bare (110)-oriented molybdenum surface, surface Mo atom (bonded to H and 10 Mo, and to C of the adsorbate; level with the adsorbate-free surface's top heavy atom; one of 2 alike) beside intact adsorbed Pt(MeCp)Me3, coverage 0.89 × 10¹⁴ cm⁻² / r²SCAN on r²SCAN+rVV10 geometries (remark: partly dissociated, with a bond stretched by over 18%) / ground-state q_Bader(Mo): 0.13 e / final-state Bader charge of Mo, including the core-hole charge: -0.33 e / max–min spread in initial-state Mo 3d5/2 chemical shifts among like atoms: 0.20 eV
AlRh in Pm-3m, Mo substituting for Rh at the (110) antiphase boundary, fault vector 1/2[1-11], slid laterally off the ideal configuration / r2SCAN / Bader charge of Mo at the site nearest the fault plane: -1.02 e / nearest-neighbor distance of Mo on the site nearest the fault plane: 2.598 Å / Bader charge of Mo far from the fault: -2.16 e / d_NN(Mo) far from the fault: 2.571 Å / relaxation volume Ω_rel in the bulk-like region distant from the fault: 3.2 Å³